Calculated properties

compound, space group, system, theory, remark, electron effective mass [electron masses]
Cd3ZnSe4, Pm, -, DFT-LDA, -, 0.04
ScAlO3, #161, -, GGA-PBE, doubtful, 2.72
Sc3TaO7, #20, -, r2SCAN+rVV10, -, 1.54
Mn2P2O7, #14, biaxially strained by +1.6% in the (001) plane, RPBE, not the ground state, 3.46